Calculations on Zn2GaAl [C2/m] (at 4 GPa) with r²SCAN yield a longest distance from Al to its first shell of neighbours of 2.768 Å and a change in volume of -4.272 %.